{"formula": "Sr2CaIrO6", "sg": "P21/c", "xc": "OFR2", "remark": "not the ground state", "DOS near E_F (about ±0.4 eV) [states/eV per atom]": 0.280, "spin polarisation near the Fermi level [%]": 38.74}
{"formula": "W6Mo3Cr3C7N5", "sg": "P1", "xc": "r2SCAN meta-GGA", "DOS near E_F (about ±0.4 eV) [states/eV per atom]": 0.322}
{"formula": "Au7AgCuSn3", "sg": "Imm2", "xc": "HISS", "DOS near E_F (about ±0.4 eV) [states/eV per atom]": 0.262}
{"formula": "Nb10PdPt", "sg": "C2/m", "xc": "r2SCAN meta-GGA", "DOS near E_F (about ±0.4 eV) [states/eV per atom]": 0.882, "Hill-averaged shear modulus G_H [GPa]": 64.33, "polycrystalline Young's modulus (Hill) [GPa]": 173.6, "Poisson's ratio (Hill)": 0.349, "longitudinal wave speed c_L in a polycrystal [km/s]": 5.331, "aggregate shear-wave velocity V_S [km/s]": 2.565}